Task: estimate the LAK ΔSCF on r²SCAN geometries result for an In atom (with a share of the trapped electrons; neighbours O at 2.16, 2.19, 2.29 and 2.33 Å; nearest metal Ga at 2.70 Å; 4.15 Å from the defect) at interstitial H (charge -1; as a hydroxyl; nearest metals In at 2.4 Å, In at 2.5 Å, Zn at 2.6 Å, Zn at 2.8 Å and Ga at 3.1 Å) in reduced-density amorphous InGaZnO4 (ρ = 5.24 g cm⁻³) (remark: not checked against measurements; a learned potential made the glass; metals trap two of the electrons, and in HSE06 such forms are almost never as stable as charge +1; includes a lasting rearrangement of the glass; without the cell's charged background, about 0.2 eV higher per unit of positive charge).
Answer: ΔEB(In 3d) with respect to the pristine-film In average -0.42 eV